Computed values

Sn substituting for Ga (6-fold site) in Y3Cu2Ga9 in C2/m (1 in 18) was studied in r²SCAN, where its substitutional energy equals 0.5 eV.
tetragonal TiVZn4(110) surface in P4/mmm (3.8 Å thick film) was studied in WC, where its degree of spin polarisation around EF equals -40.86 % and its largest single-site spin moment (m_max) equals 0.925 Bohr magnetons.